HISS run on interstitial H near the interfaces of Hf0.5Zr0.5O2 on an interfacial SiO2 layer on Si(001), interface 1: SiO2/top Si(001) face, depth into amorphous SiO2: 1.3 Å, bonded neighbors: 1 Si (charge +1), 1 Si (charge -1) (remark: one site in one model; its rebonding leaves an atom further out short of a bond; not converged with the cell's size; the same calculation in HSE06 missed its lab check) finished: energy of the +1/0 charge transition level above the valence-band maximum of silicon = 0.41 eV